Calculated properties

We ran DFT (PBEsol) on TaNbRu4Ir2 (space group I4/mmm) and found that its density of states within about 0.2 eV of the Fermi energy is 0.918 states/eV per atom, its G_H is 169.2 GPa, its VRH-averaged elastic modulus E is 431.4 GPa, its elastic stiffness c11 is 581.7 GPa, its elastic stiffness c12 is 133.6 GPa and its elastic stiffness c13 is 247.0 GPa.
When HfNa2SO6 (space group No. 148) is calculated with MACE-MPA-0 (machine-learned potential), the elastic stiffness c44 is 84.47 GPa, the Poisson's ratio (Hill) is 0.288, the longitudinal sound velocity v_l (polycrystalline) is 7.163 km/s, the isotropic aggregate V_S is 3.910 km/s and the θ_D^el is 593.5 K.